DFT results

At the PBEsol+D3(BJ) level, Ga2AlP3 [Cm] (+1% biaxial strain in the (010) plane) shows a calculated smallest direct gap of 1.444 eV.
At the r²SCAN+D3(BJ) level, C10H10O4Se2 [P-1, #2] (on the lattice of C10H10O4S2) (remark: doubtful) shows a mean electron effective mass of 1.50 m_e.
At the r2SCAN level, CaMnO2 [P4/mmm, #123] (remark: not the ground state) shows a volume of 12.1 Å³/atom.
According to HSE06, Pt2Pd3Si4 [P3m1, #156] (at 10 GPa) has a calculated band gap of 0.00 eV.
At the HSE06 level, rock-salt GaP [Fm-3m, #225] shows a density of states within about 0.2 eV of the Fermi level of 0.453 states/eV per atom and a mean Fermi velocity of 8.786 10⁵ m/s.
According to HSE06, Ba3SnO5 [P-43m] has a calculated band gap of 2.63 eV.
According to r2SCAN, SrCuF4 [Cmcm, #63] has a density of 4.654 g/cm³, a mean distance to the nearest neighbour of 2.058 Å, a lattice constant a of 4.149 Å, a lattice constant b of 14.38 Å, a lattice constant c of 5.433 Å and a mean distance from the Cu site to its 6 nearest neighbours of 1.987 Å.
At the PBEsol level, Ba3GaO4F [I4/mcm, #140] shows a volume of 16.8 Å³/atom.